Computed values

crystal & space group & case & functional & remark & result & observed \\
\hline
rock-salt lithium bromide & - & under 1 GPa pressure & TPSS & doubtful & directionally averaged hole effective mass (harmonic mean) 0.843 m_e & - \\
wurtzite aluminum antimonide & - & (11-20) plane strained biaxially by +1% & PBEsol & - & directionally averaged hole effective mass (harmonic mean) 0.202 m_e; E_strain 1.946 meV/atom; mean biaxial stress (tension positive) 1.082 GPa & unstrained AlSb (zincblende, F-43m): hole mass = 0.4 m_e (300 K) \\
Cd1 Mg2 O5 Zn2 & R3m, rhombohedral & - & PBEsol & - & directionally averaged hole effective mass (harmonic mean) 0.692 m_e & - \\
S3 Se5 Sn4 & Cm, monoclinic & -0.5% [100] uniaxial strain & r2SCAN+D3(BJ) & doubtful & directionally averaged hole effective mass (harmonic mean) 0.683 m_e & - \\
cubic aluminum fluoride & - & under biaxial strain of -3% in the (001) plane, other dimensions fixed & PBEsol & doubtful & directionally averaged hole effective mass (harmonic mean) 2.470 m_e & - \\
zirconium silicate (ZrSiO4) & Cmmm, orthorhombic & under 3 GPa pressure & PBE & - & directionally averaged hole effective mass (harmonic mean) 1.692 m_e & - \\
lithium metaarsenate (LiAsO3) & R-3c, rhombohedral & (0001) plane strained biaxially by +1.5% & RPBE & doubtful & directionally averaged hole effective mass (harmonic mean) 1.666 m_e & - \\
CdHgZn2S4 & Cm & -1.2% biaxial strain in the (010) plane & PBE & - & directionally averaged hole effective mass (harmonic mean) 0.315 m_e; E_strain 2.212 meV/atom; mean biaxial stress (tension positive) -1.149 GPa & - \\
K2MnF6 & Fm-3m & - & r²SCAN & doubtful & directionally averaged hole effective mass (harmonic mean) 6.875 m_e & - \\
MgGeO3 & P4mm & - & LDA & doubtful & directionally averaged hole effective mass (harmonic mean) 1.143 m_e & - \\
Ga2Al3P2As3 & R3m & +3% uniaxial strain along [1-100], other dimensions held & LDA & - & directionally averaged hole effective mass (harmonic mean) 0.184 m_e & - \\
Al1 In1 O3 & R3m, rhombohedral & - & PBE+D3(BJ) & doubtful & directionally averaged hole effective mass (harmonic mean) 2.487 m_e & - \\
PbGeSeS3 & P1 & on the lattice of SnGeSeS3 & PBEsol & doubtful & directionally averaged hole effective mass (harmonic mean) 0.376 m_e & - \\
BST50 (BaSrTi2O6) & Amm2, orthorhombic & - & PW91 & doubtful & directionally averaged hole effective mass (harmonic mean) 1.171 m_e & - \\
Sr2TiSnO6 & I4/m & - & r²SCAN & doubtful & directionally averaged hole effective mass (harmonic mean) 1.706 m_e & - \\
Cd1 Nb1 O7 V1 Zn1 & P1, triclinic & under biaxial strain of -3% in the (001) plane, other dimensions fixed & PBE & - & directionally averaged hole effective mass (harmonic mean) 2.628 m_e; mean biaxial stress (tension positive) -6.464 GPa & - \\